DFT results

crystal; space group; case; method; result
BaAu2SnS4; I222; -; r2SCAN; reciprocal of the direction-averaged inverse hole effective mass 0.604 m_e
L12 NbCo3; Pm-3m; -; r2SCAN; "unit-cell edge length a 3.602 Å; ρ 9.584 g/cm3; mean distance to the closest neighbouring atom 2.547 Å; average distance from Co to its 12 nearest neighbors 2.547 Å"
tetragonal BaCu2Sb2(100) surface; P4/nmm, tetragonal; 9.3 Å slab; r2SCAN+SOC; computed VBM–CBM gap 0.00 eV
trigonal CsCaSbCl6; P312, trigonal; -; r2SCAN; electron band mass 1.37 m_e